Computed values

orthorhombic Mg1 O3 Zn2 (space group Cmc2₁), -2% uniaxial strain along [010] by rigid-ion Morse (force field) → atomic volume 11.7 Å³ per atom
orthorhombic Fe1 Mo1 O8 Sr4 (space group Cmmm) by PBE+U → theoretical E_CBM − E_VBM over the mesh k-points only (may exceed the true E_g, taken as 0 if below 0.1 eV) 0.44 eV
willemite-II Si₃N₄ by PBE+D3 → E − E(P63/m) 81.83 meV atom⁻¹
orthorhombic Al2 La1 Nd1 Si2 (space group Imm2) by PET-OMat-S (machine-learned potential) (remark: without LO-TO splitting) → highest Γ-point phonon frequency 422 1/cm